Calculated properties

rev-vdW-DF2 gives NbBr<sub>5</sub> on NbSi<sub>2</sub>(10-12) with Si termination and an Nb precoverage of 16.9 per nm² (1.53 nm² cell) (remark: the surface itself rearranges; a bond is so stretched that an adsorbate may be little more than its pieces; the layer rearranges into a lower form than its reference; an adsorbed state may be short-lived; it may split as it lands; the layer is metastable) a d<sub>min</sub>(Nb_ads-Nb_surf) of 2.64 Å, a minimum bond length from adsorbed-species bromine to surface niobium of 2.57 Å and a longest Nb-Br bond length in the adsorbate of 2.65 Å.